Simulation summary

formula & system & theory & remark & mean bond length of F bound to 1 cation (at the polarization's positive face) [Å] & mean Bader charge of F bound to 1 cation (at the polarization's positive face) [e] & ⟨M–O⟩ bond length of 2-coordinated O at the positive polar (P⁺) termination [Å] & mean Bader charge of 2-coordinate oxygen at the positively polarised face [e] & ⟨M–O⟩ bond length of 3-coordinated O at the positive polar (P⁺) termination [Å] & mean Bader charge of 3-coordinate oxygen at the positively polarised face [e] \\
\hline
slab model of the orthorhombic Pca21 Hf0.5Zr0.5O2 (111) surface (free-standing, 5 cation layers) & polar axis: c, ordering: alternate Hf/Zr planes, positive-face adsorbate: F⁻, negative-face adsorbate: H⁺, coverage: 1 of each per 45 Å² cell & r²SCAN+rVV10 & not checked against measurements & 1.98 & -0.75 & 2.00 & -1.24 & 2.17 & -1.33 \\